First-principles data

Calculations on AlNa2H5 in P4/mmm, #123 (ε_biax = +3.6% in the (110) plane) with DFT (PBEsol) yield an electron effective mass of 0.43 electron masses. With TASK, we obtain for AuRbCs4O2Te in P4/mmm, #123 (lattice parameters set to Cs4RbAuO2Se values) an electron effective mass of 1.00 electron masses. With DFT-LDA, we obtain for GaInSe2 in P3m1, #156 (remark: doubtful: the gap is so narrow that the bands may be inverted) an electron effective mass of 0.05 electron masses. Calculations on Zn2HgMgTeSe3 in Cm, #8 (ε_biax = -1.5% in the (001) plane) with HSE06 hybrid DFT yield an electron effective mass of 0.13 electron masses. With HLE16, we obtain for Cu3Na3As2Se2S6 in P1, #1 an electron effective mass of 0.69 electron masses. Calculations on VCs3O4 in Imm2, #44 with r2SCAN meta-GGA yield an electron effective mass of 0.77 electron masses. Calculations on Al4GeSb2Se in I-42m, #121 (lattice parameters set to Ga4GeSb2Se values) with DFT (PBEsol) yield an electron effective mass of 0.12 electron masses. With r2SCAN meta-GGA, we obtain for GaCa2BaO4F in I4/mcm, #140 an electron effective mass of 0.45 electron masses. Calculations on C2H4N2Te2 in P21/c, #14 (lattice parameters set to C2H4N2Se2 values) with HSE06+D3 yield an electron effective mass of 0.86 electron masses. With HSE06 hybrid DFT, we obtain for SiGeO4 in I-4, #82 (shear strain of +5.4% between the [100] and [001] directions) an electron effective mass of 0.53 electron masses. With PBEsol+D3(BJ), we obtain for La2AgAuO4 in P-1 (-1% uniaxial strain along [010]) an electron effective mass of 0.62 electron masses. With DFT (PBEsol), we obtain for AlNa3F6 in I4/mmm, #139 (at 5 gigapascals) an electron effective mass of 0.60 electron masses. With r2SCAN meta-GGA, we obtain for SnGa2ZnO6 in R3, #146 (+3% [11-20] uniaxial strain) an electron effective mass of 0.22 electron masses. With r2SCAN+D3(BJ), we obtain for AgCuAlInSe4 in I-4 an electron effective mass of 0.08 electron masses. Calculations on Al6N5As in R3, #146 (ε_biax = -0.5% in the (0001) plane) with DFT (PBEsol) yield an electron effective mass of 0.24 electron masses. With rSCAN, we obtain for CN in Pnnm, #58 (at 4 gigapascals) (remark: doubtful: the k-points may have missed a band edge, or a crossing of bands) an electron effective mass of 0.94 electron masses. Calculations on SnO in Pmn21, #31 with TASK yield an electron effective mass of 0.38 electron masses. Calculations on Cd4PbSe5 in R3m, #160 (lattice parameters set to PbCd4S5 values) with DFT (PBEsol) yield an electron effective mass of 0.17 electron masses. Calculations on MnTl2F6 in P-3m1, #164 with DFT-LDA (remark: doubtful) yield an electron effective mass of 3.99 electron masses. Calculations on C6H3Cl3 in C2/c, #15 (ε_biax = -2.4% in the (001) plane) with r2SCAN+rVV10 yield an electron effective mass of 3.09 electron masses. With mBJ, we obtain for Ga2ZnSSe3 in P1, #1 an electron effective mass of 0.25 electron masses. With r2SCAN meta-GGA, we obtain for rhombohedral CdUO4 ((0001) biaxial strain, ε∥ = +4.5%, ε⊥ = 0) (remark: doubtful: the result may have an error that comes from the set-up or the analysis) an electron effective mass of 4.01 electron masses. Calculations on Pb2SnZnTe4 in Pm with r2SCAN meta-GGA yield an electron effective mass of 0.35 electron masses. With rVV10, we obtain for C4H8CuN2O4 in P21/c, #14 (at 4 gigapascals) (remark: doubtful) an electron effective mass of 2.68 electron masses. Calculations on Al2ScLaO6 in P4/mmm, #123 (at 3 gigapascals) with r2SCAN meta-GGA yield an electron effective mass of 0.81 electron masses. With DFT-LDA, we obtain for SnLa2SrO6 in R-3, #148 an electron effective mass of 0.50 electron masses. With HSE06 hybrid DFT, we obtain for Al3AgAs2Se2 in P-4m2, #115 an electron effective mass of 0.16 electron masses. With HSE06 hybrid DFT, we obtain for Na2CaSe2 in P-3m1, #164 (lattice parameters set to CaAg2Se2 values) an electron effective mass of 0.24 electron masses. With HSE06 hybrid DFT, we obtain for SrSiF6 in R-3, #148 an electron effective mass of 0.59 electron masses. With r2SCAN meta-GGA, we obtain for BaCaPH in P63mc (remark: doubtful) an electron effective mass of 1.20 electron masses. With DFT (PBEsol), we obtain for Nb2GaAlO8 in Cm, #8 (+0.5% [001] uniaxial strain) (remark: doubtful) an electron effective mass of 1.39 electron masses. Calculations on Ac2SiI2 in P-3m1 (+1% biaxial strain in the (0001) plane) with rev-vdW-DF2 yield an electron effective mass of 0.30 electron masses.